Calculated properties

Compound; Space group; System; Theory; Result
tetragonal SrAl2TiO6; P4/mmm, No. 123; fixed SrAl2HfO6 cell; PBEsol; "average nearest-neighbour interatomic distance 1.970 Å; average distance from the Ti site to its 12 nearest neighbors 2.482 Å"
trigonal Hf3S4Se2; P-3m1, No. 164; +1% equibiaxial strain in (0001); SevenNet-0+D3(BJ) (machine-learned potential); "strain energy per atom 2.023 meV/atom; half-trace of the in-plane stress tensor (compression negative) 1.445 GPa"
trigonal HfZrNbN3; P-3m1, No. 164; -2% uniaxial strain parallel to [11-20]; PET-OMAD-S (machine-learned potential); "strain energy per atom 4.175 meV/atom; uniaxial stress (tension positive) -6.028 GPa"
Cu10Hg2Sb4S13; I-42m; +2% biaxial strain in the (001) plane, other dimensions held; PBEsol; "strain energy per atom 6.549 meV/atom; half-trace of the in-plane stress tensor (compression negative) 2.778 GPa"
NaInS2; I-42d; -; PET-MAD-S 1.6 (machine-learned potential); bulk elastic modulus 32 GPa
hexagonal Li2MnMo3O8; P6_3mc, No. 186; -; PBE; theoretical E_gap 0.44 eV
rhombohedral In2NAs; R3m, No. 160; +3% (11-20) biaxial strain, out-of-plane dimension fixed; PET-MAD-S 1.6 (machine-learned potential); "strain energy per atom 21.87 meV/atom; half-trace of the in-plane stress tensor (compression negative) 4.996 GPa"
hexagonal Sc6NiTe2; P-62m, No. 189; -0.8% uniaxial strain parallel to [11-20]; PBEsol; mean transverse strain ε_trans 0.332 %